{"compound": "MnTaMoO6", "space_group": "P42nm", "method": "r2SCAN+U", "electron effective mass in the ab plane [m_0]": 2.0}
{"compound": "triclinic C17H15NO3", "space_group": "P-1", "method": "r2SCAN+rVV10", "conduction-band effective mass at 19° from [110] [m_0]": 2.9, "conduction-band effective mass at 10° from the a axis [m_0]": 3.5}